Simulation summary

DFT-r2SCAN predicts that K₂Sn₄SeS₇ in P1, #1 has an electron effective mass m* of 0.78 m₀.

revM06 gives B₆NP₅ in Pmm2, #25 a theoretical minimum vertical band gap of 2.968 eV.